* CH<sub>2</sub>NH<sub>2</sub>* on Ni(111): rev-vdW-DF2 minimum bond length from adsorbed-species carbon to surface nickel 1.95 Å, minimum bond length from adsorbed-species nitrogen to surface nickel 1.97 Å, carbon–hydrogen bond length in the adsorbate 1.10 Å, carbon–nitrogen bond length in the adsorbate 1.47 Å, nitrogen–hydrogen bond length in the adsorbate 1.02 Å
* CH<sub>3</sub>N(CH<sub>3</sub>)CH<sub>2</sub>C(CH<sub>3</sub>)O adsorbed on Ni-terminated δ-Ni<sub>2</sub>Si(100) (axes b < a < c): rev-vdW-DF2 minimum bond length from adsorbed-species carbon to surface nickel 2.10 Å, minimum bond length from adsorbed-species oxygen to surface nickel 1.92 Å, minimum bond length from adsorbed-species nitrogen to surface nickel 2.04 Å, maximum C-C bond length within the adsorbate 1.53 Å, carbon–oxygen bond length in the adsorbate 1.29 Å, carbon–nitrogen bond length in the adsorbate 1.49 Å
* hexafluoroacetylacetone (enol) adsorbed on bare NiAl(110), coverage 1.08 per nm², intact: r2SCAN+rVV10 min. d(C–Ni), adsorbate C to surface Ni 2.00 Å, min. d(O–Al), adsorbate O to surface Al 1.85 Å, largest change in d(C–O) from the free to the adsorbed molecule 0.175 Å, largest change in C–C bond distance upon adsorption 0.121 Å, largest change in d(C–F) from the free to the adsorbed molecule 0.018 Å